Calculated properties

Crystal & System & Functional & Remark & Solution energy with chemical potentials set by B1 SrO and m-HfO$_{2}$ [eV per Sr] \\
\hline
unsupported (111) nanosheet comprising 6 cationic layers of orthorhombic Pca21-Hf$_{0.5}$Zr$_{0.5}$O$_{2}$ & polar axis c, Hf and Zr in alternate planes, with 1 × (OH⁻ added on the positive face and H⁺ added on the negative face), doped with 1 Sr for Hf and 1 O vacancy per 45 Å² cell, dopants in the middle layers & one-shot HSE06 on r2SCAN+rVV10 orbitals and geometries & not checked against measurements; the doped film is only metastable; includes a rearrangement of a face & 0.995 \\